First-principles data

Task: estimate the DFT (PBE) result for CaCoSb in Pmc2₁.
Answer: ΔEf -0.5 eV atom⁻¹